First-principles data

Within DFT (r2SCAN), the recoil ejection of F from the surface of initially bare cubic TaN(100), then modified (added F: 5.2 per nm²) (0.77 nm² slab at 0 K, outermost F launched along the outward normal, 1 bond to substrate Ta) is found to have a length of its F-Ta bond to the surface (before the kick) of 1.91 Å, a Bader charge of the kicked F (before the kick) of -0.67 e and a mean Bader charge of the Ta bonded to it (before the kick) of 2.30 e.